* WMo2VS3O5 in Cm: rVV10 (remark: doubtful: it includes the strain energy of another functional's geometry) energy of mixing from WMo2VS8 and WMo2VO8 in the Cm structure 35.58 meV/atom